Calculated properties

formula & space group & theory & rms displacement along one axis at 298 K (Mn) [Å] & rms displacement along one axis at 298 K (Cr) [Å] & rms displacement along one axis at 298 K (P) [Å] & rms displacement along one axis at 298 K (O) [Å] \\
\hline
CrMnO$_{8}$P$_{2}$ & P2$_{1}$/m & r²SCAN+U & 0.068 & 0.065 & 0.065 & 0.083 \\